r2SCAN+rVV10 predicts that the reaction O-H* + SiH2I2 → O-SiHI2* + H2 (first ligand exchange) on a-SiO₂ slab with a surface OH concentration of 4.1 per nm² (simulation box cross-sectional area: 1.45 nm2) (remark: one patch of a glass that a learned potential made) has a length of the newly formed Si–O bond in the product of 1.64 Å and a length of the newly formed H–O bond in the product of 0.97 Å.